DFT results

compound & space group & system & method & remark & result \\
\hline
BaCuCrTe3 & P21/m & - & MS1 & - & largest spin moment on one atom 3.166 μB \\
SiTe$_{3}$Y & No. 162 & 2D sheet, number of layers: 2 & LDA+SOC & - & hole mass (harmonic mean over directions) 0.207 m_e \\
Ca$_{2}$O$_{4}$Sn & No. 55 & Zr at the Ca position (ZrCa), 1 in every 8 substituted & DFT (PBEsol) & - & substitution energy 1.0 eV \\
LaAgInGa & F-43m & - & DFT (PBEsol) & - & lowest optical phonon at the zone centre (negative if imaginary) 95.26 cm⁻¹ \\
HfNbRh$_{6}$ & No. 187 & Au at the Rh position (AuRh) (site 2 of 2), 1 in every 18 substituted & r2SCAN+SOC & - & density of states within about 0.4 eV of the Fermi level 0.783 states/eV per atom \\
N$_{4}$Ti$_{3}$V & No. 65 & neutral antisite vanadium on the Ti sublattice (site 1 of 2), 32-site supercell & r2SCAN meta-GGA & - & mean outward shift of the defect site's first shell of neighbours 0.006 Å; largest shift of a host atom 0.134 Å \\
ordered Ga$_{0.25}$Al$_{0.75}$As & No. 160 & Sn at the Al position (SnAl) (site 4 of 6), 1 in every 18 substituted & HSE06 hybrid DFT & doubtful & net spin moment of the cell 1 μB \\
TiMoCo6 & P4/mmm & - & HSE06 hybrid DFT & - & density of states within about 0.4 eV of the Fermi level 0.380 states/eV per atom \\
FeGe$_{4}$La$_{2}$Ni & No. 38 & neutral antisite Ni on the Fe sublattice (NiFe), 32-site supercell & r2SCAN+rVV10 & - & density of states within about 0.4 eV of the Fermi level 0.477 states/eV per atom; spin polarisation near the Fermi level -16.12 %; net spin moment of the cell 7.532 μB; largest spin moment on one atom 2.592 μB \\
Ga2TeSe & P63mc & sheet, 1 layer & r2SCAN meta-GGA & - & hole mass (harmonic mean over directions) 0.205 m_e \\
Cl$_{6}$NbRb & No. 148 & - & PET-OMAD-S (machine-learned potential) & without LO-TO splitting & top optical phonon 356 cm⁻¹ \\
HgZn₃BeTe₅ & P1, triclinic & - & SevenNet-l3i5 (machine-learned potential) & - & volume 29 Å³ per atom \\